{"formula": "ZnIrBa2O6", "sg": "Fm-3m, cubic", "case": "+2% (001) biaxial strain, out-of-plane dimension fixed", "xc": "PBEsol+SOC", "remark": "not the ground state", "density of states within about 0.2 eV of the Fermi level [states/eV per atom]": 0.471, "largest spin moment on one atom [μB]": 0.924, "largest orbital moment on one atom, in size [μB]": 0.090}
{"formula": "SnLi2RbCsSe4", "sg": "P2, monoclinic", "xc": "PET-OMAD-S+D3(BJ) (machine-learned potential)", "remark": "without LO-TO splitting", "highest zone-center phonon [cm-1]": 404}